At the SevenNet-0 (machine-learned potential) level, NbNi₃ (space group P6₃/mmc, No. 194) shows a Debye temperature from elastic constants of 331.0 K.